KCdInCl4 in P21/m by r2SCAN+rVV10 → ΔE<sub>hull</sub> 95 meV per atom, E<sub>coh</sub> per atom 2.94 eV atom⁻¹, density 3.27 g/cc
Sc<sub>4</sub>SbTeSe<sub>2</sub> in P2/m by DFT (r2SCAN) → V/N 22.8 Å³/atom
L10 VPt by DFT (r2SCAN) → Pt–Pt nearest-neighbor distance 2.71 Å, V–V nearest-neighbor distance 2.71 Å
GaGeSb in R-3m by r2SCAN+rVV10 → bulk modulus B<sub>0</sub> 59 GPa
BaSO<sub>4</sub> in P2<sub>1</sub>/c by DFT (r2SCAN) → hydrostatic pressure coefficient of the energy gap 99.7 meV/GPa, computed band gap volume deformation potential -5.67 eV, computed hydrostatic deformation potential of the lowest direct gap (dE/d ln V) -6.05 eV, bulk modulus of elasticity 56.9 GPa; vs lab value: BaSO4 (barite, Pnma): bulk modulus 54.5 GPa (adiabatic)
RbRhNp<sub>2</sub>S<sub>4</sub> in Cmcm by DFT (r2SCAN) → ΔH<sub>f</sub> -1.67 eV atom⁻¹
C6H11N7O4 in P-1 by r2SCAN+rVV10 → hole effective mass along a 1.4 m_e, effective mass of holes at 19° to the ac-plane normal 3.4 m_e
LaRhPtGa2 in P4/nmm by DFT (r2SCAN) → plasma frequency 4.58 eV, root-mean-square Fermi velocity 4.57 ×10⁵ m/s, product of resistivity and mean free path 11.5 ×10⁻¹⁶ Ω m², lowest plasma frequency ω<sub>p</sub> 2.97 eV, Drude plasma energy (maximum over directions) 5.20 eV, best-axis ρλ 8.70 ×10⁻¹⁶ Ω m²